r2SCAN+rVV10 run on a-SiC0.442N0.481 (2.590 g/cc) (remark: a learned potential made the glass) finished: Born effective charge averaged over C atoms = -2.58 e, Born effective charge averaged over N atoms = -2.91 e, Born effective charge averaged over Si atoms = 2.55 e
r2SCAN+rVV10 run on amorphous Al57Si36Ca7 oxide (remark: a learned potential made the glass) finished: Born effective charge averaged over Al atoms = 2.72 e, Born effective charge averaged over Ca atoms = 2.37 e, Born effective charge averaged over O atoms = -1.73 e, Born effective charge averaged over Si atoms = 3.13 e
r2SCAN+rVV10 run on a-Ta15.9Ti9.5La6.3O68.3 (remark: a learned potential made the glass) finished: Born effective charge averaged over La atoms = 4.54 e, Born effective charge averaged over O atoms = -2.54 e, Born effective charge averaged over Ta atoms = 6.18 e, Born effective charge averaged over Ti atoms = 4.86 e
r2SCAN+rVV10 run on amorphous Hf94Mg6 oxide (remark: a learned potential made the glass) finished: Born effective charge averaged over Hf atoms = 5.00 e, Born effective charge averaged over Mg atoms = 2.19 e, Born effective charge averaged over O atoms = -2.49 e